First-principles data

Formula; System; Method; Remark; Result
amorphous Ga2O3; "Ga atom (bonded to 4 O; 3.37 Å from the defect) at interstitial H (charge -1; as H on metal; nearest metals Ga at 1.5 Å, Ga at 2.6 Å, Ga at 3.4 Å, Ga at 3.4 Å and Ga at 3.5 Å)"; DFT-r2SCAN; "such values missed their lab check; a learned potential made the glass; usually not the lowest form at this charge"; "quadrupole coupling C_Q of ⁷¹Ga -23.7 MHz; field-gradient asymmetry η 0.46"
gallium zinc oxide (amorphous, 2 Ga per 1 Zn); "Ga atom (bonded to 4 O; to 5 O without the defect; 2.18 Å from the defect) at an O vacancy (charge +2; the missing O was bonded to 2 Ga and 1 Zn; nearest metals Zn at 1.7 Å, Ga at 2.2 Å, Ga at 2.6 Å, Ga at 3.1 Å and Zn at 3.1 Å)"; DFT-r2SCAN; "such values missed their lab check; a learned potential made the glass; includes a lasting rearrangement of the glass"; "quadrupole coupling C_Q of ⁷¹Ga 14.0 MHz; field-gradient asymmetry η 0.50"
gallium zinc oxide (amorphous, 5 Ga per 1 Zn); "Ga atom (bonded to 4 O; 3.88 Å from the defect) at an O vacancy holding one H (charge +1; as H on metal; the missing O was bonded to 2 Ga and 1 Zn; nearest metals Ga at 1.6 Å, Zn at 2.3 Å, Ga at 2.8 Å, Ga at 2.8 Å and Ga at 3.2 Å)"; LAK on r2SCAN geometries; "such values missed their lab check; a learned potential made the glass; the sign means little, as η is near 1"; quadrupole coupling C_Q of ⁷¹Ga 12.2 MHz
amorphous In-Ga oxide (In:Ga = 1:5); "Ga atom (neighbours O at 1.85, 1.89, 2.00 and 2.04 Å; H at 1.60 Å; nearest metal Ga at 2.92 Å; 1.6 Å from the defect) at an O vacancy with one H 4.1 Å away (charge +1; as H on metal; the missing O was bonded to 3 Ga; the metals nearest to the vacant site are Ga at 2.2 Å, Ga at 2.6 Å, Ga at 2.9 Å, Ga at 3.1 Å and Ga at 3.1 Å)"; LAK on r2SCAN geometries; "such values missed their lab check; a learned potential made the glass"; "quadrupole coupling C_Q of ⁷¹Ga -16.9 MHz; field-gradient asymmetry η 0.71"